Calculated properties

compound; space group; system; method; remark; substitution energy E_sub [eV]
cadmium silicon phosphide chalcopyrite; -; antimony at the phosphorus position, 1-in-16 replacement; SCAN+rVV10; doubtful: it includes the strain energy of another functional's geometry; 1.2
Zr₅Ge₃; P6₃/mcm; silicon at the germanium position, 1-in-12 replacement; optB88-vdW; doubtful: it includes the strain energy of another functional's geometry; -0.1